Calculated properties

We ran rev-vdW-DF2 on CO adsorbed on Si-terminated PtSi(011) (axes b < a < c) precovered with 15.8 Si per nm² (1.58 nm² cell) (remark: the surface itself rearranges; the search may have missed a lower arrangement of the layer) and found that its d(C_ads–Si_surf), shortest is 1.86 Å, its d(O_ads–Si_surf), shortest is 1.69 Å and its intra-adsorbate C–O bond length is 1.51 Å.
We ran PBE0-D3(BJ)/SMD//B3LYP-D4 with no outer waters on the aqueous conversion of [Sn(C2H9N2)(OH)(H2O)3]²⁺ (roughly square pyramidal, singlet, ligand bound by 1 amine N, protonated at amine N) to [Sn(C2H8N2)(H2O)2]²⁺ (seesaw, singlet, ligand bound by 2 amine N) (balanced by liquid water; ligand, in any protonation state: ethylenediamine) (remark: not checked against measurements) and found that its standard Gibbs energy change at 25 °C is -20.3 kJ/mol.
When gaseous Y(NMe2)2(OH) (name: bis(dimethylamido)(hydroxo)yttrium) is calculated with ωB97M-V without VV10//ωB97X-D3(BJ) (remark: not checked against measurements), the orientationally averaged static electronic polarizability is 17.4 Å^3.
When an In atom (with a share of the trapped electrons; neighbours O at 2.17, 2.21, 2.26, 2.32 and 2.36 Å; nearest metal In at 2.87 Å; 2.81 Å from the defect) at interstitial H (charge -1; as a hydroxyl; nearest metals Ga at 2.4 Å, In at 2.5 Å, In at 2.7 Å, In at 2.7 Å and In at 2.8 Å) in amorphous In-Ga oxide (In:Ga = 2:1) is calculated with HSE06 on r2SCAN geometries (remark: such values missed their lab check, which had only other elements; a learned potential made the glass; metals trap two of the electrons, and in HSE06 such forms are almost never as stable as charge +1), the ¹¹⁵In nuclear quadrupole coupling constant (C_Q) is -203 MHz and the EFG asymmetry parameter η is 0.74.
When an unsupported (112) film with a thickness of 0.7 nm, made of HfAl₃ (I4/mmm) (D022 structure, 3 atomic layers, 300 K, current along [1-10]) is calculated with PBEsol on rescaled r2SCAN geometries (remark: not checked against measurements), the ballistic conductance per unit width G/W is 4.82 G₀/nm, the area-specific ballistic conductance G_bal/A is 0.530 ×10¹⁵ S/m², the conductance per unit cross section relative to bulk in the ballistic limit is 1.15 and the (σ/τ)/(σ/τ)_bulk at equal constant τ is 0.531.
When a C atom (in C4H10AlO; bonded to 3 H and C; one of 2 alike) of the adsorbed product of the step AlMe2(OiPr) → AlMe(OiPr)* + Me* on adsorbate-free Cu(111) (coverage 1.14 per nm²) is calculated with r2SCAN ΔSCF on r2SCAN+rVV10 geometries (remark: not checked against measurements; the product may have lower forms), the core-level C 1s binding-energy shift (relative to C bonded to 3 H and C in gaseous AlMe2(OiPr), after adding the adsorbate-free surface's work function) is -0.78 eV, the initial-state part of the C 1s shift (relative to C bonded to 3 H and C in gaseous AlMe2(OiPr), after adding the adsorbate-free surface's work function) is 1.11 eV and the final-state (screening) part of the C 1s shift (relative to C bonded to 3 H and C in gaseous AlMe2(OiPr), after adding the adsorbate-free surface's work function) is -1.89 eV.
We ran RPBE on r2SCAN geometries on bismuth diffusion by exchange with a vacancy in NiSi (Pnma) (on Si's site, paired with a vacancy of Si, axes b < a < c) (remark: the same calculation in r2SCAN missed its lab check) and found that its activation energy for diffusion with a frozen-in vacancy concentration is 0.69 eV.
When an O atom (bonded to 1 In, 1 Ga and 2 Zn at 1.85 to 2.24 Å) in non-crystalline In–Ga–Zn oxide with [In]:[Ga]:[Zn] = 3:1:1 (defect-free, quenched sample 5) is calculated with HSE06 on r2SCAN geometries (remark: such values missed their lab check; a learned potential made the glass), the C_Q(¹⁷O) is -2.66 MHz.
We ran rev-vdW-DF2 on the elementary step CH₂CHCHCH₂* + * → CH₂CHCHCH* + H* on Ir(100) and found that its d(C–H) at the transition state for the bond being cleaved is 1.49 Å, its magnitude of the imaginary frequency at the transition state in the rigid-slab approximation is 776 cm-1, its net adsorbate charge at the transition state from Bader analysis is -0.21 e and its ZPVE correction to the forward barrier height is -0.14 eV.
When a Ga atom (neighbours O at 1.85, 1.85 and 1.92 Å; H at 1.54 Å; nearest metal In at 3.04 Å; 1.54 Å from the defect) at interstitial H (charge -1; as H on metal; nearest metals Ga at 1.5 Å, Ga at 2.6 Å, Ga at 2.9 Å, In at 2.9 Å and Ga at 3.0 Å) in amorphous In-Ga-O with In:Ga = 1:1 is calculated with DFT-r2SCAN (remark: such values missed their lab check; a learned potential made the glass; usually not the lowest form at this charge; includes a lasting rearrangement of the glass), the ⁷¹Ga quadrupolar coupling constant C_Q is -24.0 MHz and the EFG asymmetry parameter η is 0.29.
We ran HSE06 ΔSCF on r2SCAN+rVV10 geometries on a Hf atom (in Cl3Hf; bonded to 3 Cl, and to 2 S of the surface) of the adsorbed product of the step S-H* + HfCl4 → S-HfCl3* + HCl on SH/H-terminated Ge(100)-(2×1) (one of each per dimer, all SH on the same side of the dimer row) (coverage 0.78 per nm²) (remark: not checked against measurements; the product may have lower forms; less sure, as electrons probably drifted into a level that the hole pulls down; less sure for a transition metal in a compound) and found that its shift in Hf 4f7/2 core ionisation energy relative to hafnium attached to 4 Cl in HfCl₄ gas is -2.52 eV.
We ran r2SCAN on HSE06 geometries on a defect pair of yttrium at the zirconium position and nitrogen at the oxygen position in ordered Hf₀.₅Zr₀.₅O₂ (Pc) (polar orthorhombic phase, Hf and Zr in alternate (001) planes, charge +3, spin 1/2, on the O site with 1 Hf and 2 Zr at a mean 2.11 Å, about C1 symmetry, nucleus: Y with 7 O at 2.09 to 2.77 Å and 1 N at 2.35 Å, part of the defect, 2.35 Å from the atom with the most spin) (remark: the isotropic part lacks core polarization) and found that its ⁸⁹Y isotropic hyperfine coupling constant is -4.13 MHz and its ⁸⁹Y uniaxial hyperfine constant (A∥ − a_iso)/2 is -3.11 MHz.
We ran PBEsol on HSE06 geometries on an O vacancy (charge 0; 0.9 Å into the Ge from the interface; nearest its centre are Ge at 1.4 Å, Ge at 1.6 Å and O at 2.2 Å) in a stack of GeO₂ on (001)-oriented Ge (remark: atoms' shifts narrowly missed their lab check; one small model of the interface) and found that its defect-induced initial-state ΔE_B(Ge 2p) for one atom at a distance of 4.2 Å from the defect center is 0.05 eV and its defect-induced initial-state ΔE_B(Ge 2p) for one atom at a distance of 4.3 Å from the defect center is 0.01 eV.
When an N vacancy near the interface of SiO2 on Si3N4 (model 2) (0.4 Å into the amorphous SiO2 from interface 2, at a site bonded to 3 Si, Fermi level at the VBM of amorphous Si3N4, against N2 molecules) is calculated with DFT-HSE06 (remark: one site in one model; the defect moves or rebonds away from this site; not checked against measurements), the ΔH_f (q = 0) is 3.79 eV and the ΔH_f (q = -1) is 5.73 eV.
When the etch step (*O)2HfF2 + HF(g) + H2O(g) → (*O)HfF3 + *OH + H2O(g) (HF breaking the Hf-O back bond, with H2O as the proton's relay; once the site has reacted with 1 HF; Hf in place of the reacting Si atom; the site also has a dative bond to *OH) on α-cristobalite SiO₂ cut along the (101) plane and hydroxylated to 4.9 Q³ Si–OH groups per nm² (1.63 nm² cell) is calculated with r2SCAN+rVV10 (remark: not checked against measurements; the path runs on past a lower adduct), the net energy change from isolated reactants to isolated products is -0.65 eV, the adsorbed product complex energy with respect to the isolated reactants is -1.20 eV and the E_des of the gaseous product is 0.55 eV.
We ran DFT-r2SCAN on an O atom (bonded to 1 In and 3 Zn; 3.86 Å from the defect) at interstitial H (charge +1; as a hydroxyl; nearest metals Zn at 2.4 Å, Zn at 2.5 Å, Zn at 2.5 Å, Zn at 2.6 Å and Zn at 2.6 Å) in amorphous In-Zn oxide (In:Zn = 1:5) (remark: such values missed their lab check; a learned potential made the glass; includes a lasting rearrangement of the glass) and found that its C_Q(¹⁷O) is -1.97 MHz and its EFG asymmetry parameter η is 0.41.
When Si–N bond cleavage in Si(NHSiH₃)(OH)₂-NHSiH₃ (a silicon nitride cluster model) by HF₂⁻ with NH₄⁺ in aqueous solution (3 further explicit waters, etchant at 1 mol/L, its parts already together, an alternative to the lowest path found, associative path) is calculated with r2SCAN-D4/SMD//B3LYP-D4 (remark: this method missed its lab check; ωB97M-V's Si-N barriers are far below those from measured etch rates), the activation free energy at 25 °C (largest rise from the reactants or any earlier minimum) is 42.5 kJ/mol.
When a defect pair of magnesium at the gallium position and cadmium at the gallium position in GaP (charge -1, spin 1/2, about Cs symmetry, nucleus: Ga with 4 P at 2.30 to 2.37 Å, 2.3 Å from the atom with the most spin, mean of 2 alike) is calculated with DD-PBE0 on HSE06 geometries, the local spin population from Voronoi analysis is 0.001 electrons.
We ran DFT-r2SCAN on Ta on Hf's site next to interstitial H in monoclinic HfO2 (P21/c) (net spin 1 μB at charge +1 and 0 μB at charge 0, in a metastable form at charge +1) (remark: one charge is never the lowest (negative U); one vibration describes it poorly; from an extrapolated curve; such barriers missed their lab check, and real ones can be far lower) and found that its classical electron trapping barrier from configuration-coordinate potential energy curves, defect charge +1 before capture is 0.25 eV and its electron capture barrier from Marcus theory (initial charge state +1) is 0.00 eV.
We ran ωB97X-D3(BJ) on the transition state of the gas-phase ligand exchange SiF4 + Si(CH3)3(N(CH3)2) → SiF3N(CH3)2 + SiF(CH3)3 (singlet path) and found that its r(Si–F) for the bond being formed is 1.84 Å and its Mayer bond index for the forming Si-F bond is 0.60.
When Sr on Zr's site next to a vacancy of O in monoclinic ZrO2 (P21/c) (charge -1, spin 1/2, on the O site with 3 Zr at a mean 2.09 Å, about C1 symmetry, nucleus: Zr with 6 O at 2.07 to 2.18 Å, with the most spin) is calculated with PBEsol on HSE06 geometries (remark: not checked against measurements), the C_Q(⁹¹Zr) is -55.7 MHz.
We ran DFT-r2SCAN on F solute at the coincidence interface between Ru(0001) and Ti(0001) (one solute atom per 1.01 nm², matched at 16:13 surface cells, rotated by 13.9°, Ti strained by 2.2% and 2.2%) (remark: this method missed its lab check; an idealized interface, with no sites tried inside the Ti; a lower structure may exist; a lower, rearranged form isn't counted; the conductor would break within itself first) and found that its ΔW_sep per solute atom (Rice-Wang), solute on the Ru fracture surface, negative for embrittlement is 0.40 eV and its change in work of separation per unit area (solute on the Ru fracture surface) is 0.06 J m-2.
We ran PBE0-D3(BJ)/SMD//B3LYP-D4 on the cleavage of the Mo–O bond by HF in water for the MoO₂(OH)-OMoO₂OH cluster model of MoO₃ (6 further explicit waters, etchant at 1 mol/L, a path on which the metal first binds the new group) (remark: this method missed its lab check; the change with temperature is unreliable; the metal has fewer neighbors than in many solids, so may react far more easily than its film; the metal may hold too few waters; ωB97M-V's barriers on metals are below measured ones; forms with a further bridge, which can be much lower, were left out) and found that its log10 of the pseudo-first-order Eyring rate constant per bond in s⁻¹ at 80 °C and 1 mol/L etchant is 6.3.
We ran PBEsol on r2SCAN geometries on Ir dissolved in Al (Fm-3m) (remark: the same calculation in r2SCAN missed its lab check on differences between solutes) and found that its activation energy for vacancy-mediated diffusion at equilibrium, referenced to the most stable site is 2.25 eV.
When an N vacancy near the interface of Al2SiO5 on GaN(0001) (3.5 Å into the GaN from interface 2, the N face, (000-1), of GaN against Al2SiO5, at a site bonded to 4 Ga) is calculated with DFT-r2SCAN (remark: one site in one model; a metastable level in HSE06; not converged with the cell's size; an unsure charge correction; the same calculation in HSE06 missed its lab check), the defect transition level (+3/+2) above E_V of GaN is 0.99 eV and the defect transition level (+2/+1) above E_V of GaN is 0.51 eV.
We ran B3LYP-D4/C-PCM on the second transition state in the aqueous cleavage of the Si-O bond of Si(OH)2-O in the ring Si(OH)2O(SiH2O) (a cluster model of strained SiO2) by HF2⁻ with NH4⁺ (3 further explicit waters, etchant at 1 mol/L, its parts already together, associative path; at this point: Si-O breaks and H transfer) and found that its r(Si–O_leaving) is 2.121 Å and its magnitude of the unstable-mode frequency is 243 cm-1.
When an ordered monolayer of the alcohol C12H26O (R-OH → RO* + H*, R = dodecyl, H* on a surface anion) on clean wurtzite ZnO(10-10) slab (2.98 molecules per nm², 1 per cell) is calculated with r2SCAN+rVV10 on rev-vdW-DF2 geometries (remark: not checked against measurements), the monolayer formation energy per molecule from the uncoated substrate and the vapor (negative values favorable) is -2.45 eV.
We ran DFT (LDA) on Mg/Hf co-substituted wurtzite AlN with cation-site fractions of 8.33% Mg and 8.33% Hf ((0001) film at -1% biaxial strain, one quasi-random Al40Mg4Hf4N48 cell, uniform polarization reversal through the layered hexagonal structure) (remark: the same calculation in r2SCAN+rVV10 missed its lab check; real films switch at far lower fields) and found that its forward intrinsic coercive field (maximum-slope estimate from the switching path) is 32.5 MV/cm and its intrinsic coercive field for backward switching, from the steepest slope of the energy path is 31.4 MV/cm.
We ran rev-vdW-DF2 on the reaction Ru(cymene)(tmm)* → Ru(CH2C(CH)CH2)(cymene)* + H* on Ru(0001) precovered with 7.5 NH per nm² (1.59 nm² cell, cymene: p-cymene, tmm: trimethylenemethane) (remark: this method missed its lab check on clean surfaces' barriers; the layer has a lower arrangement that the search missed; any barrier to entering the layer is left out) and found that its transition-state energy relative to the gas-phase reactant is -0.10 eV.
We ran DFT-HSE06 on the iron interstitial in ordered Ga₀.₂₅Al₀.₇₅P (P-43m) (an ordered alloy) and found that its r_min(Fe–P), charge state q = +2 is 2.36 Å and its r_min(Fe–P), charge state q = +1 is 2.37 Å.
When an O atom (bonded to 2 In and 2 Zn; 3.83 Å from the defect) at interstitial H (charge +1; as a hydroxyl; nearest metals In at 2.5 Å, In at 2.5 Å, In at 2.6 Å, In at 2.7 Å and In at 3.5 Å) in amorphous In-Zn-O with In:Zn = 1:2 is calculated with LAK on r2SCAN geometries (remark: such values missed their lab check; a learned potential made the glass; includes a lasting rearrangement of the glass; the sign means little, as η is near 1), the C_Q(¹⁷O) is 2.64 MHz.
When the reaction Al(CH3)* → Al* + CH3* on Al/Ni-terminated NiAl(110) precovered with 5.3 Al(CH3) per nm² (0.94 nm² cell) is calculated with rev-vdW-DF2, the d(Al–C) at the transition state for the bond being cleaved is 2.87 Å, the magnitude of the imaginary frequency at the transition state in the rigid-slab approximation is 46 cm-1, the net adsorbate charge at the transition state from Bader analysis is -0.14 e and the ZPVE correction to the forward barrier height is -0.03 eV.